crystal	symmetry	case	functional	remark	result
BaGe3 (10-11)	P6_3/mmc	11.5 Å film	GGA-PBEsol	-	E_vac − E_F 3.63 eV
Sb2Te3	Pnma	2D form, 2 layers	PBE+D3(BJ)	-	conduction band minimum below the vacuum level 4.07 eV
W2Se3Te	Pmn21	-	PET-OMAD-S (machine-learned potential)	doubtful: it includes the strain energy of another functional's geometry	ΔE_f -0.44 eV/atom
MoReS4	Cc	2D form, 1 layer	rev-vdW-DF2	-	N(E) within ~0.2 eV of E_F 0.534 states/eV per atom